rhenium in place of an tantalum atom in amorphous Ta₂N, mean over sites by PBEsol on r²SCAN geometries (remark: not checked against measurements; a learned potential made the glass; sites were chosen for an easy hop of the host's atom) -> vacancy binding energy, E_b, with a neighbouring Ta vacancy (positive if attractive) -0.15 eV, energy barrier for hopping into an adjacent Ta vacancy 0.45 eV, vacancy-hop activation energy relative to Ta self-diffusion (migration barrier difference minus binding energy) -0.08 eV
tungsten in place of an tantalum atom in amorphous TaN, mean over sites by RPBE on r²SCAN geometries (remark: not checked against measurements; a learned potential made the glass; some hops don't start from their lowest state; some hops differ from the host atom's; sites were chosen for an easy hop of the host's atom) -> vacancy binding energy, E_b, with a neighbouring Ta vacancy (positive if attractive) -0.22 eV, vacancy-hop activation energy relative to Ta self-diffusion (migration barrier difference minus binding energy) 0.07 eV
ruthenium in place of an tantalum atom in amorphous TaC, mean over sites by RPBE on r²SCAN geometries (remark: not checked against measurements; a learned potential made the glass; some hops don't start from their lowest state; sites were chosen for an easy hop of the host's atom) -> vacancy binding energy, E_b, with a neighbouring Ta vacancy (positive if attractive) -0.35 eV, energy barrier for hopping into an adjacent Ta vacancy 0.77 eV, vacancy-hop activation energy relative to Ta self-diffusion (migration barrier difference minus binding energy) -0.23 eV
Ag on Ta's site in amorphous Ta4N5, mean over sites by RPBE on r²SCAN geometries (remark: not checked against measurements; a learned potential made the glass; some hops differ from the host atom's; sites were chosen for an easy hop of the host's atom) -> vacancy binding energy, E_b, with a neighbouring Ta vacancy (positive if attractive) -0.25 eV
potassium in place of an tantalum atom in amorphous Ta₄N₅, mean over sites by RPBE on r²SCAN geometries (remark: not checked against measurements; a learned potential made the glass; some hops differ from the host atom's; only 1 site gave a value; sites were chosen for an easy hop of the host's atom) -> vacancy binding energy, E_b, with a neighbouring Ta vacancy (positive if attractive) -0.35 eV, vacancy-hop activation energy relative to Ta self-diffusion (migration barrier difference minus binding energy) 1.99 eV
rhodium in place of an tantalum atom in amorphous Cu₅₀Ta₅₀, mean over sites by r2SCAN (remark: not checked against measurements; a learned potential made the glass; only 2 sites gave a value; sites were chosen for an easy hop of the host's atom) -> vacancy binding energy, E_b, with a neighbouring Ta vacancy (positive if attractive) -0.33 eV, energy barrier for hopping into an adjacent Ta vacancy 0.92 eV
Mo on Ta's site in amorphous Ta50Si20N30, mean over sites by RPBE on r²SCAN geometries (remark: not checked against measurements; a learned potential made the glass; sites were chosen for an easy hop of the host's atom) -> vacancy binding energy, E_b, with a neighbouring Ta vacancy (positive if attractive) -0.15 eV
In on Ta's site in amorphous Ru50Ta50, mean over sites by r2SCAN (remark: not checked against measurements; a learned potential made the glass; only 2 sites gave a value; sites were chosen for an easy hop of the host's atom) -> vacancy binding energy, E_b, with a neighbouring Ta vacancy (positive if attractive) 0.20 eV, energy barrier for hopping into an adjacent Ta vacancy 0.34 eV
magnesium in place of an tantalum atom in amorphous Ru₃₇Ta₃₇N₂₆, mean over sites by RPBE on r²SCAN geometries (remark: not checked against measurements; a learned potential made the glass; only 2 sites gave a value; sites were chosen for an easy hop of the host's atom) -> vacancy binding energy, E_b, with a neighbouring Ta vacancy (positive if attractive) -0.10 eV, energy barrier for hopping into an adjacent Ta vacancy 0.42 eV, vacancy-hop activation energy relative to Ta self-diffusion (migration barrier difference minus binding energy) -0.98 eV
Cu on Ta's site in amorphous Ta75Si25, mean over sites by PBEsol on r²SCAN geometries (remark: not checked against measurements; a learned potential made the glass; sites were chosen for an easy hop of the host's atom) -> vacancy binding energy, E_b, with a neighbouring Ta vacancy (positive if attractive) 0.05 eV, energy barrier for hopping into an adjacent Ta vacancy 0.49 eV, vacancy-hop activation energy relative to Ta self-diffusion (migration barrier difference minus binding energy) 0.04 eV
Mo on Ta's site in amorphous TaC, mean over sites by PBEsol on r²SCAN geometries (remark: not checked against measurements; a learned potential made the glass; sites were chosen for an easy hop of the host's atom) -> vacancy binding energy, E_b, with a neighbouring Ta vacancy (positive if attractive) -0.16 eV, energy barrier for hopping into an adjacent Ta vacancy 1.50 eV, vacancy-hop activation energy relative to Ta self-diffusion (migration barrier difference minus binding energy) 0.17 eV
ruthenium in place of an tantalum atom in amorphous Ru₃₇Ta₃₇N₂₆, mean over sites by RPBE on r²SCAN geometries (remark: not checked against measurements; a learned potential made the glass; only 2 sites gave a value; sites were chosen for an easy hop of the host's atom) -> vacancy binding energy, E_b, with a neighbouring Ta vacancy (positive if attractive) -0.12 eV, energy barrier for hopping into an adjacent Ta vacancy 0.87 eV, vacancy-hop activation energy relative to Ta self-diffusion (migration barrier difference minus binding energy) -0.51 eV